| Formula | Symmetry | Method | ΔEf [eV/atom] |
|---|---|---|---|
| ZnMgCa₄O₆ | C2/m | MACE-MPA-0 (machine-learned potential) | -2.73 |
| β-HfBaP₂O₈ | - | LDA | -3.15 |
| SrCaAl4O8 | F-43m | r2SCAN+D3(BJ)-ATM | -3.12 |
| PdPtAgTa | I-4m2 | PBEsol | -0.28 |